DFT results

Task: estimate the r2SCAN+rVV10 result for Ba2Rh3PdBi4 in P-4m2.
Answer: worst-axis resistivity scaling figure of merit ρ0 × λ 43.3 ×10⁻¹⁶ Ω m²